Calculated properties

* methylated amorphous SiO2 (a model of SiOCH), with 2.8 Si-CH3 and 1.4 OH per nm², bis(cyclopentadienyl)ruthenium adsorbed on a full inhibitor layer of butylphosphonic acid (bound by BuPO3H2 + OH* → PC4H10O3* + H2O; 0.7 per nm²), 1.45 nm² cell: transition-state theory on r2SCAN+rVV10 (remark: not checked against measurements; one patch of a glass that a learned potential made; the slab may have a lower form; with estimated vibrations) Arrhenius desorption activation energy of the intact molecule at 250 °C 0.65 eV, log10 of the prefactor of molecular desorption in s⁻¹ at 250 °C 16.3, log10 of the first-order rate constant for molecular desorption in s⁻¹ at 150 °C 8.5, log10 of the first-order rate constant for molecular desorption in s⁻¹ at 250 °C 10.0, log10 of the first-order rate constant for molecular desorption in s⁻¹ at 350 °C 11.0
* baddeleyite-type HfO2, Mg incorporated on the Hf sublattice, charge state 0: r2SCAN Bader charge of one Hf atom 3.7 Å from the defect center 2.61 e, Bader charge of one Hf atom 3.8 Å from the defect center 2.63 e, Bader charge of one O atom 4.5 Å from the defect center -1.31 e
* the gas-phase dissociative ionization e⁻ + CoCl2(tmeda) → CoCl(tmeda)⁺ + Cl + 2 e⁻, tmeda: tetramethylethylenediamine: B2GP-PLYP-D3(BJ)//ωB97X-D3(BJ) (remark: not checked against measurements) reaction threshold energy from thermochemistry at 0 K 9.69 eV
* surface reaction CH3N(CH3)CH2C(CH2)O_ads → CH3N(CH2)CH2C(CH2)O_ads + H_ads on single-crystal Cu(111): RPBE//rev-vdW-DF2 (remark: not checked against measurements) reaction energy relative to isolated adsorbed species, without coadsorbate interactions 0.93 eV